Calculated properties

SrPtGe (strontium platinum germanide) (P2₁3), neutral Pt vacancy, Pt-rich / r²SCAN / formation energy: 2.4 eV
ZrMn₀.₅Ir₀.₅Ge (Pnma), randomly substituted solid solution / r²SCAN / ΔE_mix: 9.3 meV/atom / interaction parameter Ω: 0.112 eV per shared site / net magnetic spin moment μ_spin: 0.00 Bohr magnetons per atom / crystallographic density Dx: 9.43 g/cm³ / relative volume deviation from Vegard's law: -0.3 %
MgZn3O4 (Pmn21), Mg on Zn's site, site 4b at 0.25 0.33 0.5 / DD-RSH-CAM / charge-state transition level (+2/0) referenced to the VBM: 0.21 eV / charge-state transition level (+2/0) under the CBM: 4.68 eV
orthorhombic barium plutonate, (100) surface, terminated by 2 O over BaO / r²SCAN / change in distance of the outermost O atoms from the slab midplane on relaxation: -0.51 Å
RbAgSe4 (P212121), P on Se's site, site 4a at 0.14 0.36 0.82 / r2SCAN+rVV10 with HSE06 band edges / charge-state transition level (+1/0) referenced to the VBM: 0.48 eV / charge-state transition level (+1/0) under the CBM: 1.47 eV / charge-state transition level (0/−1) referenced to the VBM: 1.03 eV / charge-state transition level (0/−1) under the CBM: 0.91 eV
CaAuP (calcium gold phosphide) (P6₃/mmc) / r²SCAN / dNN(Au–P): 2.46 Å / dNN(Ca–Au): 3.16 Å
Mg₃(BO₃)F₃ (P6₃/m), F vacancy / r2SCAN with HSE06 band edges / unpaired-electron count n_unp at a net charge of +1: 0.00 / unpaired-electron count n_unp at a net charge of 0: 1 / unpaired-electron count n_unp at a net charge of -1: 0.00
MgHf₂O₅ (magnesium hafnium oxide) (Cmcm), O vacancy, Wyckoff position 8f (0, 0.05, 0.11) / HSE06 (remark: further charges may be stable) / charge-state transition level (+2/+1) referenced to the VBM: 3.71 eV / charge-state transition level (+2/+1) under the CBM: 2.74 eV / charge-state transition level (+1/0) referenced to the VBM: 4.35 eV / charge-state transition level (+1/0) under the CBM: 2.10 eV / charge-state transition level (0/−1) referenced to the VBM: 5.94 eV / charge-state transition level (0/−1) under the CBM: 0.51 eV